First-principles data

crystal, space group, method, net spin moment [μB per atom]
SrFeIrAs2, I-4m2, r2SCAN meta-GGA, 0.00